Calculated properties

Task: estimate the r²SCAN result for In substituting for Ta in ferroelectric LiTaO3 [R3c] (1 in 8).
Answer: unit-cell parameter a 5.141 Å, c-axis lattice parameter 14.00 Å, average nearest-neighbor distance at the 6-coordinate dopant site 2.121 Å and relative change in mean atomic volume 1.648 %

Q: What does GGA-PBEsol give for Bi substituting for Si (site 2 of 2) in CaZrIr4Si4 [P4/mmm] (1 in 16)?
A: The substitution energy E_sub is 3.07 eV.